Simulation summary

Calculations on ScYSb in P4/nmm, tetragonal with r2SCAN+rVV10 yield a theoretical density of 5.56 g/cm3, an E_hull (compound itself excluded from the hull) of -52 meV/atom, an E_coh per atom of 4.81 eV/atom and a D(EF) of 0.63 per eV per atom.

With DFT-r2SCAN, we obtain for LaSI in R-3m, rhombohedral a theoretical density of 4.49 g/cm3, an E_hull (compound itself excluded from the hull) of -42 meV/atom and an E_coh per atom of 4.94 eV/atom. Experiment gives LaSI (orthorhombic, Pbca) a density of 5.18 g/cm³ (X-ray density).

With optB86b-vdW, we obtain for TaTeSe in P6_3mc, hexagonal a theoretical density of 8.87 g/cm3, an E_hull (compound itself excluded from the hull) of 30 meV/atom and a D(EF) of 0.97 per eV per atom.

With vdW-DF2, we obtain for (C2H8N)2(Br2)Br2 in C2/m, monoclinic a theoretical density of 2.03 g/cm3.

With DFT-HSE06, we obtain for O3-MoLiO2 a theoretical density of 6.38 g/cm3.

With r2SCAN+U, we obtain for VAgF7 in Cccm, orthorhombic a theoretical density of 3.47 g/cm3 and an E_hull (compound itself excluded from the hull) of 49 meV/atom.

Calculations on OsO2 in P21/c with DFT-r2SCAN yield a theoretical density of 11.70 g/cm3, an E_hull (compound itself excluded from the hull) of 38 meV/atom, an E_coh per atom of 5.61 eV/atom and a D(EF) of 0.62 per eV per atom. When OsO2 (P42/mnm) is measured, the cohesive energy is 5.47 eV per atom (heats of formation). When OsO2 (phase not stated) is measured, the density is 11.4 g/cm³ (tetragonal).

Calculations on W3Te2Se4 in Cmcm, orthorhombic with r2SCAN+rVV10 yield a theoretical density of 9.21 g/cm3, an E_hull (compound itself excluded from the hull) of 21 meV/atom and an E_coh per atom of 4.98 eV/atom.